Crystal & Space group & Case & Method & Result \\
\hline
+1% strained surface with F-Si(O)-O-Si(CH$_{2}$)-CH$_{3}$ dimers & - & - & VASP (PBE, half hole) & Si(2p) core-electron binding energy shift at the right atom 1.02 eV \\
HgZr2AsTe2 & P-3m1 & - & DFT-r2SCAN & heat of formation -0.97 eV/atom \\
tetragonal lead tellurite & - & - & DFT-r2SCAN & net magnetic moment μ 0.00 μB/atom \\
antiperovskite InLa$_{3}$O & No. 221 & - & DFT-PBE & net magnetic moment μ 0.00 μB/atom \\
Sr2Pd6Sb & C2/m & - & DFT-r2SCAN & heat of formation -0.61 eV/atom \\
GaSb, doped with 10^20.62 cm⁻³ Zn and 10^20.3 cm⁻³ Te, grown at 700 °C with anion share 0.5 & - & - & VASP (PBEsol) & log₁₀ of the free-hole density n$_{h}$ in cm⁻³ 20.34; acceptor ionisation energy 0.0105 eV; dopant chemical potential relative to saturation -0.0748 eV \\
alpha-hafnium nitride bromide & - & - & r²SCAN+D4 & heat of formation -1.94 eV/atom \\
Y$_{2}$O$_{2}$ICl & No. 99 & face: (0 0 1) & r²SCAN+rVV10, with faces that a learned potential relaxed and DFT didn't & E$_{f}$ (5 nm NP, from slabs relaxed by MLIP, not DFT) -3.163 eV/atom \\